First-principles data

r2SCAN+D3(BJ) gives GaAl2As3 (Cm) (remark: doubtful: it includes the strain energy of another functional's geometry) an energy relative to the Cm ordering with 39% unlike pairs of 0.824 meV/atom.
MACE-MPA-0 (machine-learned potential) gives PdNi3Ge2Si2 (Pm, No. 6) (+0.75% biaxial strain in the (010) plane) a mean atomic volume of 14 Å³ per atom.
PW91 predicts that V2AlGaO6 (R3, No. 146) has a theoretical energy gap of 0.0 eV.
WC gives BaZrO2Se (P4/mmm, No. 123) a theoretical E_g^dir of 1.946 eV.
PBE predicts that MoReSn2S8 (P3m1, No. 156) (-1% biaxial strain in the (0001) plane) has a theoretical energy gap of 0.0 eV.
LAK predicts that Hf2Zr3O10 (R-3m) (-1% uniaxial strain along [0001]) has a CBM effective mass of 1.06 m₀.
r²SCAN gives Zr4Al3 (P6/mmm) (+1.2% biaxial strain in the (0001) plane) a relative change in the (0001) interplanar spacing of -0.635 %.
PBE gives Na2BiPO6 (R-3) a formation energy of -1.4 eV per atom.
PBEsol predicts that MgGeP2 (I-42d) has a mean atomic volume of 22 Å³ per atom.
MACE-MPA-0 (machine-learned potential) predicts that VNb2TaO8 (P2/m, No. 10) has a min. optical phonon freq. at Γ (imag. as negative) of 48.64 1/cm.
PBEsol predicts that Cd2Cu2S3Se (Cm, No. 8) has a ρ of 5.145 g/cc, a mean nearest-neighbour (NN) spacing of 2.325 Å, a cell length a of 14.76 Å, a lattice constant b of 3.857 Å, a lattice constant c of 6.701 Å and a lattice parameter β (conventional cell) of 116.9 deg.
optB88-vdW gives SrNi2Ge2 (I4/mmm, No. 139) a mean atomic volume of 18 Å³ per atom.